First-principles data

Formula, Symmetry, System, Method, Remark, Result
bare (110)-oriented molybdenum surface, -, "surface Mo atom (bonded to 10 Mo, and to Si of the adsorbate; level with the adsorbate-free surface's top heavy atom; one of 2 alike) beside reacted SiCl4 (split into ClSi (on Mo) and 3 × Cl (on Mo)), adsorbed at a surface density of 0.89 × 10¹⁴ per cm²", r²SCAN ΔSCF on r²SCAN+rVV10 geometries, "its lab check passed, but had no case like this; other products may be lower", Mo 3d5/2 core-level binding energy relative to EF (calibrated against one experimental peak) 227.54 eV; binding energy offset of the molybdenum 3d5/2 photoemission peak from the substrate's own peak -0.36 eV; Mo 3d5/2 initial-state shift vs. the substrate line -0.32 eV; relaxation contribution to the Mo 3d5/2 chemical shift with respect to the substrate peak -0.04 eV
bare TiN(100), -, "C atom (bonded to 3 H and C; one of 2 alike) of intact adsorbed 3-hexyne, coverage 0.86 per nm²", r²SCAN on r²SCAN+rVV10 geometries, a bond of the surface opens, Bader charge on C in the ground state 0.10 e; range of initial-state C 1s core-level shifts among like atoms (max − min) 0.06 eV
organosilicate glass (SiCOH) with one methyl group to three Si (modelled as Si30C10O55H30), -, "reaction Si-O + NH3 → Si-NH2 + H-O of one molecule with one Si-O bond, at one 1.63 Å bond picked for a low product, with the attacked Si bonded to 3 O and 1 C, and the leaving O to 2 Si at an angle of 151° to the bond", r²SCAN+rVV10, this method missed its lab check on reaction energies; the glass is a bond-switching model, Gibbs free energy of reaction at 25 °C with each gas at 1 bar 0.34 eV; Gibbs free energy of reaction at 400 °C with each gas at 1 bar 0.95 eV; Gibbs free energy of reaction at 900 °C with each gas at 1 bar 1.72 eV
clean (110)-oriented tungsten surface, -, "one impact of a neutral 50 eV Ar atom, normal impact on a slab at 0 K, aimed 0.1 Å away from the topmost W, with a top W atom 0.10 Å off the incident axis and another W, 2.1 Å deep, 1.48 Å off it, signed depth from the topmost host atom, negative outward", r²SCAN molecular dynamics, "one trajectory, not a mean", projectile kinetic energy at 27.1 fs 17.56 eV; projectile kinetic energy at 33.6 fs 23.14 eV; projectile kinetic energy at 39.7 fs 23.73 eV; projectile kinetic energy at 45.8 fs 23.85 eV; projectile kinetic energy at 51.8 fs 23.85 eV
BN, F4̄3m, Zn at an interstitial site (Znᵢ), G0W0@r²SCAN + r²SCAN relaxation energies, a lower state may be missing; the guest may have taken a host atom's site; not converged with the cell's size; the host's gap may be too narrow; not checked against measurements, acceptor level (0/-) above Ev 4.78 eV; double acceptor level (-/2-) above Ev 5.46 eV
bare Ru(0001), -, "reaction MoCl5 → MoCl5* (between the inhibitors) at a full inhibitor layer of ethanol (bound by EtOH → C2H5O* + ½ H2; 5.7 per nm²), 1.57 nm² cell, gas at 10 Pa", transition-state theory on rev-vdW-DF2//r²SCAN+rVV10, "not checked against measurements; from a constrained structure, not a true saddle; the inhibitors move aside, over an unknown barrier; the top may be a constrained point on the way into the layer; with estimated vibrations", "lg(k_rev/s⁻¹), T = 400 °C 4.3; log10 of the reaction probability per surface collision at 400 °C -2.3"
amorphous Ga-Zn oxide (Ga:Zn = 1:5), -, "O atom (bonded to 4 Zn; 3.54 Å from the defect) at an O vacancy holding two H (charge +2; as one H on metal and a hydroxyl; the missing O was bonded to 2 Ga and 1 Zn; nearest metals Ga at 1.4 Å, Zn at 1.9 Å, Ga at 2.3 Å, Zn at 3.6 Å and Zn at 3.6 Å)", HSE06 on r²SCAN geometries, "such values missed their lab check; a learned potential made the glass; includes a lasting rearrangement of the glass; the sign means little, as η is near 1", C_Q(¹⁷O) -2.37 MHz
low-cristobalite SiO₂ (101) facet terminated by single silanols at 4.9/nm², -, "O atom (in Cl3GeH2HfO3; bonded to Ge and Hf) of the adsorbed product of the step Ge-O-H* + HfCl4 → Ge-O-HfCl3* + HCl (earlier: GeCl4 binds at O-H and loses Cl as HCl, then H2O replaces the grafted group's Cl with OH, releasing HCl (three times)), adsorbed at a surface density of 0.61 × 10¹⁴ per cm²", HSE06 ΔSCF on r²SCAN+rVV10 geometries, not checked against measurements; the product may have lower forms, O 1s BE shift from O with 2 bonded H neighbors in H₂O vapor -2.92 eV
SrF₂(111) slab, -, "reaction Sr(OCH3)* + F* → Sr vacancy + SrF(OCH3)(g) at a top Sr atom (originally bonded to 7 F), 1.29 nm² surface cell", r²SCAN+rVV10, not checked against measurements, etch product desorption energy 6.61 eV
non-crystalline In–Ga–Zn oxide with [In]:[Ga]:[Zn] = 5:1:3, -, "Zn atom (bonded to 4 O at 1.94 to 2.06 Å), melt-quench model no. 4, without defects", HSE06 on r²SCAN geometries, such values missed their lab check; a learned potential made the glass, ⁶⁷Zn quadrupole coupling constant (C_Q) 21.8 MHz
"aqueous cleavage of the Si-Si bond of SiH-Si at a corner of a ten-atom cage cut from silicon and capped with H, as on a (111) face (a cluster model of silicon) by water", -, "in neat water with 3 additional explicit waters, associative route", PBE0-D3(BJ)/SMD//B3LYP-D4, this method missed its lab check, "ΔG of the reactant complex vs. separated reactants (25 °C) 19.8 kJ mol⁻¹; relative Gibbs energy of intermediate 1 (adduct, 25 °C, separated reactants = 0) 111.3 kJ mol⁻¹; free energy of the second transition state (Si–Si bond breaking) with respect to the isolated reactants at 25 °C 131.2 kJ mol⁻¹; Gibbs free energy change at 25 °C from the separated reactants to the second intermediate, with the bond broken and a new group bonded to the central atom 127.9 kJ mol⁻¹; Gibbs free energy of the product complex relative to the separated reactants at 25 °C 0.4 kJ mol⁻¹"
"InGaZnO₄ (amorphous, bare surface)", -, "Cl atom (bonded to Mo, and to In of the surface) of intact adsorbed MoO2Cl2, adsorbed at a surface density of 0.86 × 10¹⁴ per cm²", r²SCAN ΔSCF on r²SCAN+rVV10 geometries, "its lab check passed, but had no case like this; one small patch, and a learned potential made the glass; partly dissociated, with a bond stretched by over 18%; at best metastable, as a reacted form is lower", "Cl 2p3/2 BE (vs. E_vac of the adsorbate-free surface, one-point calibration to experiment) 204.86 eV"
pair of neutral Be and Na atoms in vacuum, -, for the lowest-energy unrestricted determinant found, scalar-relativistic r²SCAN, -, N↑ − N↓ at 2 Å separation 1; N↑ − N↓ at 2.2 Å separation 1; N↑ − N↓ at 2.4 Å separation 1; N↑ − N↓ at 2.6 Å separation 1
SiC, F-43m, "perfect screw dislocation, Burgers vector 1/2⟨110⟩, line along ⟨110⟩, lowest core structure found, dipole array with cores 15 Å apart", HSE06 on r²SCAN geometries, "not checked against measurements; a split core, whose energy depends on the cell; the lowest core is split in two, so its energy depends on the cell", E_core + Eel per unit length of dislocation 1.920 eV/Å
an isolated pair of neutral Sb and Cs atoms, -, "lowest electronic state found, spin-unrestricted", scalar-relativistic r²SCAN, -, ⟨S²⟩(R = 2.4 Å) 0.00; ⟨S²⟩(R = 2.6 Å) 2.01; ⟨S²⟩(R = 2.8 Å) 2.01; ⟨S²⟩(R = 3 Å) 2.01
monoclinic HfO₂, -, "Ti–vacancy complex (Ti_Hf–V_O), charge +1, spin 1/2, on the O site with 3 Hf at a mean 2.08 Å, about C1 symmetry, nucleus: Ti with 6 O at 1.96 to 2.28 Å, part of the defect and with the most spin", DD-PBE0 on HSE06 geometries, "transition-metal guests' couplings missed their lab check; much of the isotropic part may be the PAW potential's error; the orbital term is left out, and may be large", isotropic hyperfine parameter a for ⁴⁷Ti 24.0 MHz